First-principles data

| Formula | Symmetry | Method | Result |
|---|---|---|---|
| triclinic Cd2AsSe4F | P1, no. 1 | r2SCAN+rVV10 | density ρ 5.13 g/cm^3; energy relative to competing phases 87 meV/atom; atomisation energy per atom 2.88 eV per atom; N(EF) 0.00 per eV per atom |
| orthorhombic Rh2OS2 | Ibca, no. 73 | r2SCAN+rVV10 | density ρ 6.52 g/cm^3; energy relative to competing phases 243 meV/atom; atomisation energy per atom 4.65 eV per atom |
| NaPdZn | I4/mmm | DFT (r2SCAN) | density ρ 5.46 g/cm^3; energy relative to competing phases 150 meV/atom; atomisation energy per atom 2.46 eV per atom; N(EF) 0.36 per eV per atom |
| AuSbTe3 | P63/mmc | r2SCAN+rVV10 | density ρ 7.49 g/cm^3; energy relative to competing phases 227 meV/atom; atomisation energy per atom 2.70 eV per atom; N(EF) 0.67 per eV per atom |